DFT results

Calculations on AsP (space group C2/m, no. 12) with r2SCAN+D3(BJ) yield an average volume per atom of 21 Å^3/atom.
With PBEsol, we obtain for a neutral vacancy on the Te sublattice (V_Te) (site 3 of 4) in ordered Cd0.8Zn0.2Se0.2Te0.8 (space group Cm, no. 8) (calculated in a cell of 30 atoms) a mean outward NN displacement Δr around the defect of -0.416 Å and a max. displacement of host atoms of 0.743 Å.
With r2SCAN+rVV10, we obtain for Mn2AlSi (space group I4/mmm, no. 139) a total magnetic moment per atom of 1.2 μ_B/atom.
With HSEsol, we obtain for Cl on the S site (Cl_S) (site 3 of 4) in ordered PtSSe0.75Te0.25 (space group Pm, no. 6) (sublattice concentration 1/8) a density of states within about 0.4 eV of the Fermi energy of 0.160 states/eV per atom.
With LDA, we obtain for Bi on the Ti site (Bi_Ti) (3-fold site) in ordered TiMoS3.5Te0.5 (space group P3m1, no. 156) (sublattice concentration 1/8) (remark: doubtful) a total magnetic moment per cell of 0.002 Bohr magnetons.
With PET-OMAD-S+D3(BJ) (machine-learned potential), we obtain for Ga2Te5 (space group C2/m, no. 12) a formation energy per atom of -0.2 eV atom⁻¹.
With HSE06, we obtain for rutile WO2 (space group P42/mnm) a density of states within about 0.4 eV of the Fermi energy of 0.182 states/eV per atom.
Calculations on a neutral vacancy on the O sublattice (V_O) (next to 1 As and 1 Mn) in H2MnAsO5 (space group C2/c, no. 15) (calculated in a cell of 36 atoms) with PBEsol (remark: not the ground state) yield a total magnetic moment per cell of 16 Bohr magnetons and a highest spin moment of any atom of 3.286 Bohr magnetons.
Calculations on vanadium on the Mo site in ZnTeMoO6 (space group P21212, no. 18) (sublattice concentration 1/4) with HISS yield a calculated width of the largest electronic gap close to EF of 2.778 eV, a calculated E_gap (HOMO-LUMO) of 1.507 eV, a total magnetic moment per cell of 1 Bohr magnetons and a highest spin moment of any atom of 0.249 Bohr magnetons.
With SevenNet-l3i5 (machine-learned potential), we obtain for Mg2Zn4SSe5 (space group P3m1, no. 156) a polycrystalline shear modulus in the Voigt-Reuss-Hill approximation of 18.09 GPa, a Hill Young's modulus EH of 48.70 GPa, an elastic constant C11 of 77.06 GPa, an elastic constant C12 of 41.64 GPa, an elastic constant C13 of 34.66 GPa and an elastic constant C33 of 99.43 GPa.
With HSEsol, we obtain for a (0001)-oriented Fe3Si surface (space group P63/mmc, no. 194) (4.1 Å thick film) a total magnetic moment per atom of 2.1 μ_B/atom.
With LDA, we obtain for a neutral Zn-on-Cd antisite defect (Zn_Cd) (site 1 of 6) in Cd6ZnS2Se5 (space group R3m, no. 160) (supercell size: 42 atoms, reference: pure elements) (remark: doubtful: it includes the strain energy of another functional's geometry) a defect formation energy of 0.1 eV.